First-principles data

crystal, symmetry, system, functional, result
CuAl2-type CrSb₂, -, "neutral antimony-on-chromium antisite defect, supercell size: 24 atoms, chemical potential limit: Cr-rich", SevenNet-l3i5 (machine-learned potential), formation enthalpy 1.02 eV
D019 WCo3, P63/mmc, "neutral O interstitial, 24-atom cell", DFT (PBE), maximum change in position of a host atom 0.317 Å